{"compound": "In2Ir2MgNiTi3", "space_group": "Amm2, orthorhombic", "method": "SevenNet-0 (machine-learned potential)", "remark": "without LO-TO splitting", "highest optical phonon frequency at Γ [1/cm]": 290}
{"compound": "Co2Si4TiW", "space_group": "P2/m, monoclinic", "method": "PET-OMat-S (machine-learned potential)", "remark": "without LO-TO splitting", "highest optical phonon frequency at Γ [1/cm]": 437}
{"compound": "AsLa4P2Se", "space_group": "P2/m, monoclinic", "method": "HSE", "remark": "without LO-TO splitting", "highest optical phonon frequency at Γ [1/cm]": 263}
{"compound": "Al3Co4Cr", "space_group": "P4/mmm, tetragonal", "method": "MACE-MPA-0 (machine-learned potential)", "remark": "without LO-TO splitting", "highest optical phonon frequency at Γ [1/cm]": 358}